{"formula": "pyroxene-type BiGaO3", "xc": "HSE06 hybrid DFT", "calculated E_gap [eV]": 3.11}